Computed values

With r²SCAN, we obtain for MoPt2-type Pt$_2$V(001) surface (12.6 Å film) (remark: doubtful: it includes the strain energy of another functional's geometry) a γ$_{surf}$ of 2.46 J m⁻². With r²SCAN, we obtain for mercury at the aluminum position (Hg$_{\mathrm{Al}}$) in Al$_2$YLaO$_6$ (Imm2) (1 in 8) a computed largest spacing between adjacent energy levels near the Fermi level of 3.820 eV and a computed energy gap between occupied and unoccupied states of 0.288 eV. Calculations on the (100) surface of Al5PAs4 (I-4m2) (6.0 Å film) with HSE06 yield an electron affinity (EA) of 4.98 eV. Calculations on In$_2$Cd$_2$MgSiO$_8$ (Cm) with SevenNet-0 (machine-learned potential) (remark: doubtful: the cell and its end members may not have kept one structure) yield a Cd$_3$In$_2$SiO$_8$–Mg$_3$In$_2$SiO$_8$ mixing energy (Cm endmembers as reference) of 5.307 meV/atom. With WC, we obtain for Nb$_3$TaP$_4$ (C2) (remark: doubtful: it includes the strain energy of another functional's geometry) a NbP–TaP mixing energy (I41md endmembers as reference) of -1.085 meV/atom. Calculations on In2PAs (P-4m2) with PBEsol yield an a-axis lattice constant of 4.223 Å and a c-axis length of 5.969 Å. Calculations on a neutral antimony vacancy (V$_{\mathrm{Sb}}$) (next to 4 Al) in Al$_3$InSb$_4$ (Pmm2) (32-atom cell) with PBE yield an avg. 1NN radial relaxation around the defect (+ outward, − inward) of -0.273 Å and a max. displacement of host atoms of 0.338 Å. With r2SCAN+rVV10, we obtain for Ti$_4$PbCaBa$_2$O$_{12}$ (I4/mmm) (remark: doubtful: it includes the strain energy of another functional's geometry) a heat of formation of -3.26 eV atom⁻¹. Calculations on In6As3SbP2 (P31m) with r²SCAN yield a heat of formation of -0.35 eV atom⁻¹. With PBE+D3(BJ), we obtain for a 2D slab of BiSb$_3$Se$_2$Te$_4$ (Cm) (1 layer) an electron affinity (EA) of 4.31 eV. Calculations on Zn$_3$Cd$_2$S$_3$Te$_2$ (R3m) with PBEsol yield a bulk elastic modulus of 56 GPa. Calculations on TaSe2 (P63/mmc) with optB88-vdW yield a DOS within ~0.2 eV of E$_F$ of 0.832 states/eV per atom.